{"compound": "WRh2Cu", "system": "(100) thin film, thickness ≈ 8 Å, indexed as {110} in the underlying tetragonal cell, Co substituted for the outermost Cu", "method": "DFT-r2SCAN", "electronic density of states near the Fermi level (within about 0.2 eV) [states/eV per atom]": 0.952, "spin polarization near EF [%]": -2.36, "highest spin moment of any atom [Bohr magnetons]": 1.950}
{"compound": "CsRbLi2Br4", "space_group": "Imm2", "method": "PBEsol+D3", "G_VRH [GPa]": 6.47, "E_Hill [GPa]": 17.17, "frequency of the highest optical mode at Γ in the computed cell [1/cm]": 393.6, "enthalpy of mixing ΔH_mix from the Immm end members RbLiBr2 and CsLiBr2 [meV atom⁻¹]": 2.303, "νH": 0.328, "polycrystalline longitudinal sound velocity [km/s]": 2.641}
{"compound": "PtTa2Se6", "system": "Sn on the Ta site in a sheet, substitution level 1/6", "method": "DFT-HSE06", "remark": "doubtful", "substitution energy [eV]": 3.55}
{"compound": "Ni3Sn", "space_group": "P63/mmc", "system": "Lu substituting for Sn, 1 in 6", "method": "r2SCAN+SOC", "electronic density of states near the Fermi level (within about 0.4 eV) [states/eV per atom]": 0.828}
{"compound": "SrLa2P2N6", "space_group": "P-1", "system": "neutral missing La atom, 33 atoms per supercell", "method": "DFT-r2SCAN", "mean outward displacement of first-shell atoms from the defect site [angstrom]": 0.454, "maximum host-atom displacement [angstrom]": 1.256}
{"compound": "LaNbO4", "space_group": "I41/a", "system": "Ce substituting for La, 25% Ce", "method": "DFT-r2SCAN", "total spin moment per cell [Bohr magnetons]": 1, "highest spin moment of any atom [Bohr magnetons]": 0.944}
{"compound": "Hf5C3Sn2", "space_group": "P-1", "system": "neutral missing C atom (site 1 of 2), 30 atoms per supercell", "method": "WC", "electronic density of states near the Fermi level (within about 0.4 eV) [states/eV per atom]": 0.360}
{"compound": "MgCdSn4O6", "space_group": "Cm", "system": "neutral missing Sn atom (site 4 of 4), 36 atoms per supercell", "method": "HSE06+D3(BJ)", "remark": "doubtful", "theoretical largest eigenvalue gap in the neighborhood of the Fermi level [eV]": 1.219}
{"compound": "LaScPt2Zn (100) surface", "space_group": "I-4m2", "system": "d_slab = 4.1 Å", "method": "DFT-HSE06", "electronic density of states near the Fermi level (within about 0.2 eV) [states/eV per atom]": 0.562}
{"compound": "PdNiIn3", "space_group": "P-3m1", "system": "(10-10) surface, 15.4 Å film", "method": "HSEsol", "remark": "doubtful: it includes the strain energy of another functional's geometry", "surface energy [J m⁻²]": 1.43}
{"compound": "GdSeO3Cl", "space_group": "Pnma", "method": "DFT-PBEsol", "highest spin moment of any atom [Bohr magnetons]": 6.848}
{"compound": "Hf2Nb2In", "space_group": "I4/mmm", "system": "Mg substituting for In, 1 in 5", "method": "PET-OMAD-S (machine-learned potential)", "substitution energy [eV]": 0.60}
{"compound": "FeIr2Ni8 (110) surface", "space_group": "C2/m", "system": "d_slab = 10.3 Å", "method": "DFT-HSE06", "net magnetic moment μ [μB/atom]": 1.10}
{"compound": "TaNb2Ru5", "space_group": "Pbam", "system": "W on the Ta site, substitution level 1/4", "method": "rev-vdW-DF2", "electronic density of states near the Fermi level (within about 0.4 eV) [states/eV per atom]": 0.551}
{"compound": "ferroelectric lithium metaniobate", "space_group": "R3c", "system": "K on the Nb site, dopant: K, 12.5%", "observed": "undoped LiNbO3 (trigonal, R3c): band gap 4.2 eV (single crystal)", "method": "DFT-PBEsol", "theoretical largest eigenvalue gap in the neighborhood of the Fermi level [eV]": 2.149, "theoretical E_LUMO − E_HOMO [eV]": 0.000}
{"compound": "TiCoGa2", "space_group": "Cmcm", "method": "DFT (LDA)", "remark": "doubtful: it includes the strain energy of another functional's geometry", "heat of formation [eV/atom]": -0.47}